First-principles data

* β-Si3N4(0001) with NH2 and NH coverages of 6.0 and 6.0 nm⁻², band of the N-C stretch of CH2 bonded to C and N (mixed with the N-C stretch of CH3 bonded to N; the higher in wavenumber of 2 such; 3 modes per cell) at the reacting site after the step N-H* + Hf(NEtMe)4 → N-Hf(NEtMe)3* + HNEtMe, cell area 1.5 nm²: rev-vdW-DF2 (remark: such values missed their lab check in r2SCAN+rVV10; the product may have lower forms) harmonic freq. (intensity-weighted avg.) 1129 cm-1